First-principles data

SevenNet-l3i5 (machine-learned potential) predicts that monoclinic Sn2Ge3Se2TeS2 [Cm] (remark: doubtful: the cell and its end members may not have kept one structure) has a mixing energy relative to Sn2Ge3Se2Te3 and Sn2Ge3Se2S3 in the Cm structure of 3.512 meV/atom.